Simulation summary

Sn2CSi (P-4m2) was studied in r2SCAN+D3(BJ) (remark: doubtful: it includes the strain energy of another functional's geometry), where its enthalpy of formation equals 0.65 eV per atom. Within HSE03, a sheet of molybdenum disulfide is found to have an ionisation energy of 6.25 eV. A sheet of tungsten disulfide (bilayer, one layer rotated by 180°, S directly above W) was studied in PBE+D3(BJ), where its bilayer binding energy equals 0.531 J m-2. A sheet of cadmium iodide (bilayer, one layer rotated by 180°, I directly above I) was studied in PBE+D3(BJ), where its ionisation energy equals 6.25 eV. Within PBE+D3(BJ), a sheet of SnS2 (two layers, parallel, S over S) is found to have a lattice parameter along the a axis of 3.654 Å, an average nearest-neighbor distance ⟨d_NN⟩ of 2.579 Å, a vertical height h between the lowest and highest atoms of 9.561 Å and a center-to-center interlayer distance of 6.592 Å. A sheet of Ge2SbBiSe5 (two monolayers in the same orientation, selenium above antimony) was studied in RPBE, where its calculated energy band gap equals 0.48 eV. Within HSE03, a sheet of GeSSe (bilayer, one layer rotated by 180°, Se directly above S) (remark: doubtful: the step to a band edge, which was taken from another method's bands, may not hold here) is found to have an ionisation energy of 6.20 eV. Within MACE-MPA-0 (machine-learned potential), Ag2AlInTe4 (I-4) (m/n superlattice, m = 1, n = 1) is found to have an incompressibility of 37 GPa. Pt6SbAs (I4mm) (1 + 1 superlattice) was studied in GGA-PBEsol (remark: doubtful: it includes the strain energy of another functional's geometry), where its enthalpy of formation equals -0.11 eV per atom. ScBN2 (P3m1) was studied in GGA-PBE (remark: doubtful: it includes the strain energy of another functional's geometry), where its enthalpy of formation equals -0.90 eV per atom. Within GGA-PBEsol, ordered Ga0.5Al0.5Sb (Cm) is found to have an enthalpy of formation of -0.11 eV per atom. Within GGA-PBE, a sheet of zirconium disulfide (2L, θ = 0°, S aligned over a deeper S atom) is found to have a calculated energy band gap of 0.89 eV. Within r2SCAN+D3(BJ), In3GaTe2SeS (P3m1) (m/n superlattice, m = 2, n = 2) is found to have an average volume per atom of 30.6 Å^3/atom. ordered Ge0.5Si0.5O2 (Pmn21) was studied in HSE06@PBE, where its calculated energy band gap equals 4.94 eV. BiRuO3 (R3c) was studied in r²SCAN, where its average volume per atom equals 12.1 Å^3/atom. Within BLYP, InGaNAs (Pmm2) is found to have an average volume per atom of 20.9 Å^3/atom. Within LDA, a sheet of GeSc2Se2Te2 (remark: doubtful) is found to have an ionisation energy of 5.29 eV. Within WC, Ga6As4BiSb (P-4m2) (m/n superlattice, m = 1, n = 1) (remark: doubtful: it includes the strain energy of another functional's geometry) is found to have an enthalpy of formation of -0.17 eV per atom. Within revPBE+D3, a sheet of SnSSe (remark: doubtful) is found to have an electron affinity (EA) of 5.57 eV. Within LDA, a sheet of SnZnSe2 (bilayer, parallel stacking, Se over Se) is found to have a calculated energy band gap of 0.50 eV. MgTlH3 (Pm-3m) was studied in LDA, where its calculated energy band gap equals 0.55 eV. WMoSe2S2 (P-6m2) (m/n superlattice, m = 2, n = 2) was studied in MS2 (remark: doubtful: it includes the strain energy of another functional's geometry), where its enthalpy of formation equals -0.73 eV per atom. ordered Sn0.25Ge0.75Te (Cm) was studied in HSE, where its calculated energy band gap equals 0.52 eV. Within r2SCAN+rVV10, a sheet of Bi2Te3 (two layers, turned 180°, Te over Te) is found to have a bilayer binding energy of 0.157 J m-2. PdAu (P-6m2) was studied in EAM (force field), where its average volume per atom equals 15.9 Å^3/atom. LiAgF2 (P63/mmc) was studied in GGA-PBEsol, where its enthalpy of formation equals -1.93 eV per atom. Within GGA-PBE, Mn2Cd2AsPI2 (P3m1) (2 + 2 superlattice) is found to have an enthalpy of formation of -0.06 eV per atom. Within r²SCAN, a sheet of niobium disulfide (remark: doubtful: it includes the strain energy of another functional's geometry) is found to have an enthalpy of formation of -1.21 eV per atom. WGeSi (Cmcm) was studied in r²SCAN, where its density of states within about 0.4 eV of the Fermi energy equals 0.147 states/eV per atom. Within PW91, CuNiMnIn (P4/nmm) (1 + 1 superlattice) is found to have a calculated energy band gap of 0.00 eV. Within GGA-PBEsol, Li2TaSbS6 (R3) (m/n superlattice, m = 2, n = 2) is found to have an average volume per atom of 19.1 Å^3/atom. Within PBE+D3(BJ), a sheet of tantalum disulfide (bilayer, one layer rotated by 180°, S directly above S) is found to have a WF of 5.94 eV.